DFT results

With r²SCAN+rVV10, we obtain for triclinic C6H9N5O4 [P-1, triclinic] an average QTAIM charge of C of 1.36 e, an average QTAIM charge of H of 0.39 e, an average QTAIM charge of O of -1.25 e and an average QTAIM charge of N of -1.33 e. Calculations on trigonal Ba2NF [P-3m1, trigonal] with DFT-r2SCAN yield an average QTAIM charge of Ba of 1.35 e, an average QTAIM charge of N of -1.80 e and an average QTAIM charge of F of -0.90 e. With DFT-r2SCAN, we obtain for tetragonal FrReO4 [I41/a, tetragonal] an average QTAIM charge of Fr of 0.95 e, an average QTAIM charge of Re of 2.92 e and an average QTAIM charge of O of -0.97 e. Calculations on hexagonal Co5Ir [P-62m, hexagonal] with DFT-r2SCAN yield an average QTAIM charge of Co of 0.16 e and an average QTAIM charge of Ir of -0.81 e. Calculations on orthorhombic Ca5Al2Sb6 [Pbam, orthorhombic] with r²SCAN+rVV10 yield an average QTAIM charge of Ca of 1.41 e, an average QTAIM charge of Al of 1.60 e and an average QTAIM charge of Sb of -1.71 e. With DFT-r2SCAN, we obtain for tetragonal La2NiPt4Sn3 [P-4m2, tetragonal] an average QTAIM charge of La of 1.66 e, an average QTAIM charge of Ni of 0.03 e, an average QTAIM charge of Pt of -1.23 e and an average QTAIM charge of Sn of 0.52 e. Calculations on cubic Ca11Ga7 [Fm-3m, cubic] with DFT-r2SCAN yield an average QTAIM charge of Ca of 1.25 e and an average QTAIM charge of Ga of -1.96 e. Calculations on tetragonal BaAu4In3 [P4/mmm, tetragonal] with DFT-r2SCAN yield an average QTAIM charge of Ba of 1.38 e, an average QTAIM charge of Au of -0.73 e and an average QTAIM charge of In of 0.52 e. Calculations on NaBiWO4(SeO4) [I-4] with DFT-r2SCAN yield an average QTAIM charge of Na of 0.91 e, an average QTAIM charge of Bi of 2.17 e, an average QTAIM charge of W of 3.00 e, an average QTAIM charge of Se of 2.98 e and an average QTAIM charge of O of -1.13 e. Calculations on tetragonal Ta3B2 [P4/mbm, tetragonal] with DFT-r2SCAN yield an average QTAIM charge of Ta of 0.91 e and an average QTAIM charge of B of -1.37 e. Calculations on monoclinic Ca2CuSi [P21/m, monoclinic] with DFT-r2SCAN yield an average QTAIM charge of Ca of 1.33 e, an average QTAIM charge of Cu of -1.09 e and an average QTAIM charge of Si of -1.57 e. With DFT-r2SCAN, we obtain for CaBiO(PO4) [P-1] an average QTAIM charge of Ca of 1.66 e, an average QTAIM charge of Bi of 1.97 e, an average QTAIM charge of P of 3.86 e and an average QTAIM charge of O of -1.50 e. With DFT-r2SCAN, we obtain for monoclinic Ca3Ce2ZrN6 [C2/m, monoclinic] an average QTAIM charge of Ca of 1.45 e, an average QTAIM charge of Ce of 1.98 e, an average QTAIM charge of Zr of 2.29 e and an average QTAIM charge of N of -1.77 e. Calculations on orthorhombic Li3AtCl2 [Imm2, orthorhombic] with DFT-r2SCAN yield an average QTAIM charge of Li of 0.90 e, an average QTAIM charge of At of -0.84 e and an average QTAIM charge of Cl of -0.93 e. Calculations on FeRhF6 [P-31c] with r²SCAN+U yield an average QTAIM charge of Fe of 2.15 e, an average QTAIM charge of Rh of 1.76 e and an average QTAIM charge of F of -0.65 e. Calculations on orthorhombic Nb12PtAu3 [Pmmm, orthorhombic] with DFT-r2SCAN yield an average QTAIM charge of Nb of 0.62 e, an average QTAIM charge of Pt of -2.06 e and an average QTAIM charge of Au of -1.79 e. Calculations on Ta3VGe2C2 [P3m1] with DFT-r2SCAN yield an average QTAIM charge of Ta of 1.49 e, an average QTAIM charge of V of 1.27 e, an average QTAIM charge of Ge of -0.92 e and an average QTAIM charge of C of -1.95 e. With DFT-r2SCAN, we obtain for monoclinic Cu8Ga3 [C2/m, monoclinic] an average QTAIM charge of Cu of -0.09 e and an average QTAIM charge of Ga of 0.23 e. With DFT-r2SCAN, we obtain for La4Ge2C [Cmce] an average QTAIM charge of La of 1.47 e, an average QTAIM charge of Ge of -1.96 e and an average QTAIM charge of C of -1.96 e. Calculations on monoclinic BaHo4Si5O17 [P21/m, monoclinic] with DFT-r2SCAN yield an average QTAIM charge of Ba of 1.67 e, an average QTAIM charge of Ho of 2.27 e, an average QTAIM charge of Si of 3.32 e and an average QTAIM charge of O of -1.61 e. Calculations on Ca2GaBiAs [P21/m] with r²SCAN+rVV10 yield an average QTAIM charge of Ca of 1.41 e, an average QTAIM charge of Ga of -0.22 e, an average QTAIM charge of Bi of -1.00 e and an average QTAIM charge of As of -1.61 e. With r²SCAN+rVV10, we obtain for rhombohedral Ca2PbUS6 [R3, rhombohedral] an average QTAIM charge of Ca of 1.53 e, an average QTAIM charge of Pb of 1.13 e, an average QTAIM charge of U of 2.20 e and an average QTAIM charge of S of -1.07 e. With DFT-r2SCAN, we obtain for tetragonal ScRu2Ga2 [P4/mbm, tetragonal] an average QTAIM charge of Sc of 1.54 e, an average QTAIM charge of Ru of -0.90 e and an average QTAIM charge of Ga of 0.13 e. Calculations on Na4PaU3S8 [R-3m] with DFT-r2SCAN yield an average QTAIM charge of Na of 0.87 e, an average QTAIM charge of Pa of 2.05 e, an average QTAIM charge of U of 1.86 e and an average QTAIM charge of S of -1.39 e. Calculations on monoclinic C12H8Cu2N4S3 [P2/c, monoclinic] with r²SCAN+rVV10 yield an average QTAIM charge of Cu of 0.69 e, an average QTAIM charge of C of 0.24 e, an average QTAIM charge of N of -1.36 e, an average QTAIM charge of H of 0.09 e and an average QTAIM charge of S of 0.16 e. With DFT-r2SCAN, we obtain for BaPtCu [P-6m2] an average QTAIM charge of Ba of 1.30 e, an average QTAIM charge of Pt of -1.16 e and an average QTAIM charge of Cu of -0.14 e. With DFT-r2SCAN, we obtain for tetragonal Pr2MgNi2 [P4/mbm, tetragonal] an average QTAIM charge of Pr of 1.14 e, an average QTAIM charge of Mg of 0.78 e and an average QTAIM charge of Ni of -1.53 e. With DFT-r2SCAN, we obtain for triclinic K2U3O8(TeO3)2 [P-1, triclinic] an average QTAIM charge of K of 0.89 e, an average QTAIM charge of U of 3.05 e, an average QTAIM charge of Te of 2.40 e and an average QTAIM charge of O of -1.12 e. With DFT-r2SCAN, we obtain for hexagonal CaIr6Si4 [P-6m2, hexagonal] an average QTAIM charge of Ca of 1.41 e, an average QTAIM charge of Ir of -1.05 e and an average QTAIM charge of Si of 1.22 e. With DFT-r2SCAN, we obtain for Zr2CoNi [P-1] an average QTAIM charge of Zr of 1.32 e, an average QTAIM charge of Co of -1.37 e and an average QTAIM charge of Ni of -1.28 e. With DFT-r2SCAN, we obtain for orthorhombic Cr2MnGaN [Pmm2, orthorhombic] an average QTAIM charge of Cr of 0.80 e, an average QTAIM charge of Mn of 0.75 e, an average QTAIM charge of Ga of -0.65 e and an average QTAIM charge of N of -1.70 e. Calculations on triclinic Ca3MgFe2(CO3)6 [P-1, triclinic] with r²SCAN+U yield an average QTAIM charge of Ca of 1.67 e, an average QTAIM charge of Mg of 1.78 e, an average QTAIM charge of Fe of 1.56 e, an average QTAIM charge of C of 2.37 e and an average QTAIM charge of O of -1.34 e.